We ran r2SCAN on a (001)-oriented tetragonal Al<sub>6</sub>CuOs<sub>3</sub> surface (space group P4/mmm) (terminated at a different atomic plane) and found that its surface energy is 1.92 J m⁻².